First-principles data

With transition-state theory with Eckart tunneling on ωB97M-V//ωB97X-D3(BJ), we obtain for the gas-phase silylation Pt(acac)2 + SiHCl3 → Pt(SiCl3)(acac) + Hacac (Hacac: acetylacetone (enol), acac: acetylacetonate) (remark: not checked against measurements) a log10 k_HPL at 100 °C (k in cm³/molecule/s) of -29.7, a log10 k_HPL at 200 °C (k in cm³/molecule/s) of -26.5, a log10 k_HPL at 300 °C (k in cm³/molecule/s) of -24.5 and a log10 k_HPL at 400 °C (k in cm³/molecule/s) of -23.0. Calculations on Mg on C's site next to a vacancy of C in C (Fd-3m) (in its lowest form at each charge) with HSE06 yield a min eig(P_ij), elastic dipole tensor, q = -2, E_F − E_VBM = 0 (positive for expansion) of 1.2 eV, a middle of the three eigenvalues of the elastic dipole P, charge state q = -2, Fermi level pinned at the VBM, P > 0 for expansion of 27.6 eV and a highest principal component of the elastic dipole tensor, P_max (charge state -2, Fermi level at the valence band maximum, positive for expansion of the host) of 27.6 eV.